DFT results

- AgBiPCl, sheet, +2% biaxial strain in its plane: r2SCAN average distance from each atom to its closest neighbor 2.639 Å, separation of the outermost nuclei along the surface normal 4.370 Å, minimum distance from Bi to its nearest neighbors 2.728 Å, distance from bismuth to the furthest atom in its first coordination sphere 2.728 Å
- Ti₃VSi₄ (space group Pmmm, no. 47), under uniaxial strain of +2.4% in the [100] direction, other dimensions fixed: PBEsol average distance from each atom to its closest neighbor 2.584 Å, minimum distance from Si to its nearest neighbors 2.568 Å, distance from silicon to the furthest atom in its first coordination sphere 2.838 Å